Computed values

Q: What does r²SCAN+rVV10 give for chalcopyrite CdGeAs2 (at 300 K)?
A: The cubic anharmonicity of the forces at classical thermal amplitudes as a percentage of the harmonic term is 18, the % of heat-carrying phonon scattering from 4ph processes is 15 and the coherences' conductivity κC as a percentage of total lattice thermal conductivity is 2.

Q: What does r²SCAN give for tetragonal La2CaS2F4 in I4/mmm, No. 139 (at 300 K)?
A: The cubic anharmonicity of the forces at classical thermal amplitudes as a percentage of the harmonic term is 16, the % of heat-carrying phonon scattering from 4ph processes is 7 and the coherences' conductivity κC as a percentage of total lattice thermal conductivity is 8.